trigonal BiAuAs (P3m1) by HSE06 → cell volume per atom 23.4 Å³ per atom
tetragonal AgHf5 (P4/mmm) by HSE06 → second-order elastic constant C33 159.5 GPa, second-order elastic constant C44 81.15 GPa, ν_H 0.264, polycrystalline longitudinal elastic wave velocity v_l 3.849 km/s, speed of sound (shear waves, polycrystal) 2.179 km/s, Debye temperature Θ_D from the average sound velocity 257.9 K
trigonal NiSrSO6 (P312) by HISS+SOC → cell volume per atom 11.1 Å³ per atom
orthorhombic PbIn (Fddd) by AM05 → average DOS within approximately ±0.4 eV of the Fermi level 0.483 states/eV per atom
tetragonal NiPtHf2Ge2 (P-4m2) by PBEsol → arithmetic mean of the Voigt and Reuss shear moduli 75.46 GPa, VRH-averaged elastic modulus E 195.5 GPa, second-order elastic constant C11 262.4 GPa, second-order elastic constant C12 88.80 GPa, second-order elastic constant C13 122.0 GPa
tetragonal Hf2GeN4 (I-42d) by HSE06 → calculated direct band gap 2.733 eV
cubic GaCo2Fe (Fm-3m), +1.6% (001) biaxial strain by HSE06 → lowest optical-branch frequency at the BZ center (negative for an imaginary mode) 179.5 cm⁻¹
orthorhombic PtTe (Cmcm) by HSE06 → average DOS within approximately ±0.2 eV of the Fermi level 0.315 states/eV per atom, Fermi-surface average of v_F 9.237 10⁵ m/s
orthorhombic AlRhRu (Cmcm), at the lattice parameters of RuCoAl by r2SCAN → average DOS within approximately ±0.2 eV of the Fermi level 0.998 states/eV per atom
rhombohedral MgLiP (R-3m) by PET-OMAD-S (machine-learned potential) → second-order elastic constant C44 35.48 GPa, ν_H 0.189, polycrystalline longitudinal elastic wave velocity v_l 7.087 km/s, speed of sound (shear waves, polycrystal) 4.388 km/s, Debye temperature Θ_D from the average sound velocity 550.4 K
monoclinic ordered Ge0.625Si0.375 (Cm), +2% biaxial strain parallel to (010), zero out-of-plane strain by PET-OMat-S (machine-learned potential) (remark: without LO-TO splitting) → highest-frequency Γ mode without LO–TO splitting 378 cm⁻¹
tetragonal Au3RhHf2 (P4mm) by HSE06 (remark: without LO-TO splitting) → highest-frequency Γ mode without LO–TO splitting 171 cm⁻¹
rhombohedral SnCdS3 (R-3), at the lattice parameters of ZnSnS3 by HSE06+D3(BJ) (remark: without LO-TO splitting) → highest-frequency Γ mode without LO–TO splitting 393 cm⁻¹
tetragonal Ga5Rh4Ru (P4/mmm) by LDA → cell volume per atom 13.1 Å³ per atom
rhombohedral Y2Se3 (R-3c) by HSE06 → Debye temperature Θ_D from the average sound velocity 240.9 K
tetragonal ZnPdLa2As2O2 (P-4m2), +0.8% (110) biaxial strain by HSE06 → calculated band-gap energy 0.00 eV
monoclinic TiLi2RbCsSe4 (P2) by r2SCAN+D3(BJ) → m_h* (harmonic average over directions) 0.961 m_e
tetragonal SnSi6C (P-42m) by MS2 → ΔH_f 0.34 eV atom⁻¹
YScCu2 (P4/mmm) by HSEsol → lowest optical-branch frequency at the BZ center (negative for an imaginary mode) 103.1 cm⁻¹
hexagonal RbIF2 (P63/mmc), at the lattice parameters of CsIF2 by vdW-DF3-opt1 (remark: without LO-TO splitting) → highest-frequency Γ mode without LO–TO splitting 450 cm⁻¹
tetragonal PbMnAg2Te4 (I-42m) by PBEsol+DMFT → largest lasting magnetic moment of any d shell in the paramagnetic regime 4.212 Bohr magnetons, max. instantaneous d moment 4.279 Bohr magnetons
hexagonal WTa2N3 (P-62c), at the lattice parameters of Ta2NbN3 by PBEsol → average DOS within approximately ±0.4 eV of the Fermi level 0.388 states/eV per atom
BaLaZn2Ga2 (P-3m1) by rMS-RPBEl → ΔH_f -0.48 eV atom⁻¹
orthorhombic CdCu2GeS2Se2 (Fmm2), -1.2% (001) biaxial strain by HSE06 → lowest optical-branch frequency at the BZ center (negative for an imaginary mode) 54.91 cm⁻¹